ScNH3Cl3(101) surface (space group #2) | r2SCAN | surface energy σ: 0.06 J/m^2
Ga4SiC4 (space group P63mc), (10-10) surface | r2SCAN | surface energy σ: 1.56 J/m^2
AgRe8Ce8Ca7H48(110) surface (space group #216) | r2SCAN (remark: perhaps lowered by a distortion) | surface energy σ: 0.91 J/m^2
CoVTa(101) surface (space group #38) | r2SCAN | surface energy σ: 3.05 J/m^2
Fe9O10(1-10) surface (space group #2) | r²SCAN+U+rVV10 | surface energy σ: 1.18 J/m^2
Ga8Ir3Lu3(013) surface (space group #71) | r2SCAN | surface energy σ: 1.44 J/m^2
Ga15WGe4Sb8Te4(310) surface (space group #8) | r²SCAN+rVV10 | surface energy σ: 0.71 J/m^2
SnGa4As2Te(001) surface (space group #121) | r²SCAN+rVV10 | surface energy σ: 0.79 J/m^2
Ta2Ge(211) surface (space group #140) | r2SCAN | surface energy σ: 2.17 J/m^2
ordered K0.5Na1.5Al2Te3(131) surface (space group #12) | r²SCAN+rVV10 | surface energy σ: 0.40 J/m^2
manganese molybdate(100) surface (space group #2) | r²SCAN+U | surface energy σ: 0.26 J/m^2
Nb3Sr2Li2O10(101) surface (space group #139) | r²SCAN+rVV10 | surface energy σ: 1.24 J/m^2
Ni2CuO4(001) surface (space group #141) | r2SCAN | surface energy σ: 1.00 J/m^2
copper zinc silicon sulfide(011) surface (space group #7) | r2SCAN | surface energy σ: 0.40 J/m^2
fluorite-type PtSn2 (space group Fm-3m), (110) surface | r2SCAN | surface energy σ: 0.65 J/m^2
W7Ti(321) surface (space group #229) | r2SCAN | surface energy σ: 3.71 J/m^2
ScNiB2 (space group Pnma), (013) surface, no spin | r2SCAN | surface energy σ: 2.26 J/m^2
Au2TiAl (space group Fm-3m), (311) surface | r²SCAN+rVV10 | surface energy σ: 1.64 J/m^2
Sn16Be15BP32(110) surface (space group #81) | r2SCAN | surface energy σ: 0.93 J/m^2
Mg2GaPN4 (space group Pmn21), (120) surface | r2SCAN | surface energy σ: 1.61 J/m^2
PbCaTe2(210) surface (space group #123) | r²SCAN+rVV10 | surface energy σ: 0.49 J/m^2
CoYC2(100) surface (space group #38), NSP calculation | r2SCAN | surface energy σ: 1.98 J/m^2
orthorhombic calcium tin oxide(112) surface | r2SCAN | surface energy σ: 1.45 J/m^2
La3Pd4Ga7 (space group C2/m), (112) surface | r²SCAN+rVV10 | surface energy σ: 1.16 J/m^2
ZnCu6O8(331) surface (space group #225) | r2SCAN | surface energy σ: 0.95 J/m^2
Fe3MnO5(132) surface (space group #63) | r²SCAN+U+rVV10 | surface energy σ: 1.31 J/m^2
NbMgBr6(2-1-16) surface (space group #163) | r²SCAN+rVV10 | surface energy σ: 0.20 J/m^2
Lu2MgNi9 (space group R3m), (02-21) surface | r2SCAN | surface energy σ: 2.03 J/m^2
InAlTe3 (space group Cc), (110) surface | r2SCAN (remark: may be polar) | surface energy σ: 0.42 J/m^2
Ga6Co5Mn(001) surface (space group #71) | r2SCAN | surface energy σ: 1.40 J/m^2
Ta2MgN3(21-30) surface (space group #193) | r2SCAN | surface energy σ: 2.54 J/m^2
Cd2GaBi5 (space group Cm), (11-1) surface | PBEsol | surface energy σ: 0.42 J/m^2